DFT results

According to r2SCAN+rVV10, the reaction GeH4(g) → GeH3* + H* (dissociative adsorption; GeH3 goes to the In rest atom and H to the In adatom) at an adatom and the nearest rest atom (bare In and bare In) on clean (2×2)-reconstructed InN(0001) with indium adatoms (surface cell area 1.30 nm²) has a Bader charge on the reacting Ge atom in the transition state of 0.93 e and a Bader charge on the reacting H atom in the transition state of -0.28 e.
At the r2SCAN+rVV10 level, the reaction GeH4(g) → GeH3* + H* (dissociative adsorption) at two neighbouring top atoms (bare C and bare C) on 4H-SiC(000-1) with H on all other sites (surface cell area 0.98 nm²) (remark: its electronic state is in doubt; the saddle covers only part of the step) shows a Bader charge on the reacting Ge atom in the transition state of 1.20 e and a Bader charge on the reacting H atom in the transition state of -0.19 e.